Computed values

rubidium promethium fluoride RbPm2F7 (Cmmm, #65) | r²SCAN | mh* along a 2.1 m_0 | hole effective mass along the b axis 5.9 m_0
Ba2PbF8 (Cm) | r²SCAN | hole mass 6° off [10−1] 11 m_0 | hole mass 22° off [101] 45 m_0
radium strontium sulfide RaSr2S3 (P-3m1, #164) | r2SCAN+rVV10 | effective hole mass parallel to the ab plane 1.0 m_0 | hole effective mass along c 1.0 m_0
sodium bismuth mercury oxide Na3BiHg2O6 (C2/m, #12) | r²SCAN | hole effective mass along the b axis 1.4 m_0 | hole eff. mass (8° from bc-plane normal) 7.0 m_0 | hole effective mass at 8° from the c axis 12 m_0
PbHg2Cl6 (P-1) | r2SCAN+rVV10 | mh* (18° from b*) 1.2 m_0 | hole effective mass at 9° from the c axis 2.0 m_0 | hole eff. mass (11° from bc-plane normal) 6.1 m_0
bismuth gallium ruthenium oxide BiGaRuO6 (P42nm, #102) | r²SCAN | effective hole mass parallel to the ab plane 4.5 m_0 | hole effective mass along c 0.57 m_0
sodium palladium gold oxide NaPdAuO4 (Imma, #74) | r²SCAN | mh* along a 1.2 m_0 | hole effective mass along c 4.2 m_0 | hole effective mass along the b axis 9.6 m_0
magnesium manganese telluride Mg3MnTe4 (Pmn21, #31) | r2SCAN+rVV10 | hole effective mass along c 1.2 m_0 | mh* along a 2.3 m_0 | hole effective mass along the b axis 3.1 m_0
wurtzite MgS | r²SCAN | effective hole mass parallel to the ab plane 3.3 m_0 | hole effective mass along c 0.59 m_0
copper magnesium manganese oxide CuMgMn3O8 (C2/m, #12) | r2SCAN+U | mh* along a 1.3 m_0 | hole effective mass along the b axis 3.6 m_0 | hole effective mass perpendicular to the ab plane 24 m_0
lithium tin vanadium oxide Li4SnVO6 (C2, #5) | r2SCAN+U | hole mass 3° off [101] 3.8 m_0 | hole effective mass along the b axis 11 m_0 | hole mass 4° off [10−1] 24 m_0
sodium neptunium bromide NaNpBr4 (Imma, #74) | r2SCAN+rVV10 | hole effective mass along the b axis 1.1 m_0
rubidium tungsten selenide Rb2WSe4 (Pnma, #62) | r2SCAN+rVV10 | hole effective mass along the b axis 0.60 m_0 | hole effective mass along c 2.1 m_0 | mh* along a 4.1 m_0
rubidium europium fluoride Rb2EuF6 (P-3m1, #164) | r²SCAN | effective hole mass parallel to the ab plane 5.0 m_0
As2 O1 Sr4 (I4/mmm, #139) | r2SCAN+rVV10 | effective hole mass parallel to the ab plane 0.94 m_0 | hole effective mass along c 1.1 m_0
K2CuBr2Cl (Cmcm) | r2SCAN+rVV10 | hole effective mass along c 3.8 m_0 | hole effective mass along the b axis 5.1 m_0 | mh* along a 25 m_0
S5 Sr2 Te1 Zn1 (Cmc21, #36) | r²SCAN | mh* along a 0.32 m_0 | hole effective mass along c 0.56 m_0 | hole effective mass along the b axis 0.73 m_0
thallium dysprosium yttrium selenide Tl3DyY2Se6 (C2/m, #12) | r2SCAN+rVV10 | hole effective mass perpendicular to the ab plane 0.16 m_0 | hole effective mass along the b axis 0.44 m_0 | mh* along a 0.44 m_0
FrAuPo2 (P4/mbm) | r2SCAN+rVV10 | effective hole mass parallel to the ab plane 0.90 m_0 | hole effective mass along c 1.4 m_0
Br8 Cs1 Ge2 V1 (P-3, #147) | r2SCAN+U+rVV10 | effective hole mass parallel to the ab plane 2.4 m_0 | hole effective mass along c 37 m_0
Rb3Tl2AgCl6 (C2/m) | r2SCAN+rVV10 | hole mass 8° off the a-axis 19 m_0 | valence-band hole effective mass at an angle of 8° to the reciprocal axis c* 28 m_0 | hole effective mass along the b axis 41 m_0
C5H5ClCuN2O3 (C2/c) | r2SCAN+rVV10 | hole effective mass along the b axis 10 m_0 | valence-band hole effective mass at an angle of 2° to the reciprocal axis c* 26 m_0
H2 Np1 O6 P2 (C2/m, #12) | r2SCAN+rVV10 | hole effective mass along the b axis 2.3 m_0
CsK2AsS4 (I-42m) | r2SCAN+rVV10 | effective hole mass parallel to the ab plane 5.6 m_0 | hole effective mass along c 5.0 m_0
copper cobalt chromium oxide CuCoCrO4 (P4122, #91) | r2SCAN+U | effective hole mass parallel to the ab plane 2.1 m_0 | hole effective mass along c 9.1 m_0
samarium terbium oxide Sm3TbO6 (R-3, #148) | r²SCAN | effective hole mass parallel to the ab plane 4.3 m_0 | hole effective mass along c 16 m_0
layered double perovskite La2CuSnO6 | r²SCAN | hole effective mass at 14° from the c axis 2.9 m_0 | hole eff. mass (14° from bc-plane normal) 3.9 m_0 | hole effective mass along the b axis 4.1 m_0
Ru2SeS3 (P21) | r²SCAN | hole eff. mass (11° from bc-plane normal) 2.5 m_0 | hole mass transverse to that direction 2.0 m_0
YH3 (P63cm) | r²SCAN | effective hole mass parallel to the ab plane 0.39 m_0 | hole effective mass along c 0.32 m_0
barium magnesium phosphide BaMg2P2 (I4/mmm, #139) | r²SCAN | effective hole mass parallel to the ab plane 0.93 m_0 | hole effective mass along c 0.35 m_0
lithium manganese oxide Li3Mn4O8 (C2/m, #12) | r2SCAN+U | hole effective mass along the b axis 2.3 m_0 | hole eff. mass (16° from bc-plane normal) 3.1 m_0 | hole effective mass at 16° from the c axis 8.9 m_0
Au1 Ca1 O6 Se2 (C2/c, #15) | r²SCAN | hole effective mass along the b axis 44 m_0